Simulation summary

- KZnP [P6_3/mmc]: HSE06 computed bandgap 1.8 eV
- RbNbB6O12 [R-3c]: HSE06 computed bandgap 5.7 eV
- KTlF2 [P4/mmm]: HSE06 computed bandgap 3.7 eV
- Cu2MgSiS4 [Pmn21]: HSE06 computed bandgap 3.1 eV; vs measured: band gap = 3.2 eV (orthorhombic)
- Lu2MgSe4 [P2/m]: HSE06 computed bandgap 2.0 eV
- Mg(ClO2)2 [C2/c]: HSE06 computed bandgap 4.0 eV
- Ba6ZnSn3Nb2O18 [I4/mmm]: HSE06 computed bandgap 3.5 eV
- Li2MgZnSb2 [I-42d]: HSE06 computed bandgap 1.5 eV
- Li8PbO6 [R-3]: r²SCAN computed bandgap 3.1 eV
- Sr4N2HCl [R-3m]: DD-r2SCANH with spin-orbit coupling computed bandgap 3.5 eV
- Sr2FeH5F [I4mm]: HSE06 computed bandgap 4.0 eV
- K2Na2BaP2 [R-3m]: HSE06 computed bandgap 1.5 eV
- KTlI2 [P4/mmm]: HSE06 computed bandgap 2.5 eV
- β-CuI [P-3m1]: HSE06 computed bandgap 3.0 eV; vs measured: CuI (F-43m): band gap = 3.1 eV (approximate value)
- SrCd2O3 [R3m], start: r²SCAN: GW (G0W0 from r2SCAN) computed bandgap 2.1 eV
- NaBe2As2 [Pnma]: r2SCAN+rVV10 computed bandgap 0.0 eV